Computed values

Calculations on In2Ga2PAsSb2 (space group Amm2) (on the lattice of Al2In2PAsSb2) with HSE06 yield a calculated band gap of 0.21 eV.